First-principles data

At the HSE06 on r²SCAN geometries level, an O atom (bonded to 3 In; 2.94 Å from the defect) at an O vacancy holding one H (charge +1; as H on metal; the missing O was bonded to 3 In and 1 Zn; nearest metals Zn at 1.8 Å, In at 2.1 Å, In at 2.4 Å, In at 2.5 Å and Ga at 3.6 Å) in InGaZnO4 in the amorphous state (remark: such values missed their lab check; a learned potential made the glass) shows a C_Q (e²qQ/h) of ¹⁷O of 5.43 MHz.